Task: estimate the r²SCAN+U, at the ground state's structure result for scheelite-type BaWO4 (space group I41/a).
Answer: Ce(III) 5d level depth below EC (est.) 0.86 eV

Q: What does r²SCAN+U, at the ground state's structure give for rhombohedral B6 Ba2 O12 Pb1 (space group R-3)?
A: The Ce(III) 5d level depth below EC (est.) is 0.80 eV.

Q: What does r²SCAN+U, at the ground state's structure give for monoclinic La1 P2 S6 Tl1 (space group P21/c)?
A: The Ce(III) 5d level depth below EC (est.) is 0.32 eV.

Q: What does r²SCAN+U, at the ground state's structure give for GdAlO3 perovskite (space group Pnma)?
A: The Ce(III) 5d level depth below EC (est.) is 0.10 eV.

Task: estimate the PBEsol, at the ground state's structure result for rhombohedral barium magnesium carbonate (space group R-3c).
Answer: Ce(III) 5d level depth below EC (est.) 1.63 eV

Task: estimate the r²SCAN+U, at the ground state's structure result for NaYI4 (space group P2/m).
Answer: Ce(III) 5d level depth below EC (est.) 0.65 eV

Task: estimate the r²SCAN+U, at the ground state's structure result for rhombohedral O9 Sc4 Sr3 (space group R3).
Answer: Ce(III) 5d level depth below EC (est.) 0.81 eV

Q: What does PBEsol, at the ground state's structure give for GdOF (space group R-3m)?
A: The Ce(III) 5d level depth below EC (est.) is 0.67 eV.

Q: What does r²SCAN+U, at the ground state's structure give for monoclinic C1 Cl1 Gd1 N2 (space group P21/m)?
A: The Ce(III) 5d level depth below EC (est.) is 0.14 eV.

Task: estimate the PBEsol, at the ground state's structure result for LaPO4 (space group P21/c).
Answer: Ce(III) 5d level depth below EC (est.) 0.97 eV

Q: What does r²SCAN+U, at the ground state's structure give for BaMg2Si2O7 (space group Cmcm)?
A: The Ce(III) 5d level depth below EC (est.) is 0.81 eV.

Q: What does r²SCAN+U, at the ground state's structure give for triclinic Ba3 O9 Sb2 Sr1 (space group P-1)?
A: The Ce(III) 5d level depth below EC (est.) is -0.30 eV.